orthorhombic Fe2OTeCl2 [#59], under an applied pressure of 1 GPa by HSE06 => highest spin magnetic moment among all atomic sites 3.821 Bohr magnetons
MgVN2 [R-3m], spins ferromagnetic by HSE06 => highest spin magnetic moment among all atomic sites 0.900 Bohr magnetons
trigonal MoRb2F6 [#164] by HSE06 (remark: doubtful: the cells may be in different spin or electronic states, so their differences needn't come from the stated change) => highest spin magnetic moment among all atomic sites 1.737 Bohr magnetons
CrCl6 [P-31m], on the lattice of MoCl6 by LDA => highest spin magnetic moment among all atomic sites 0.774 Bohr magnetons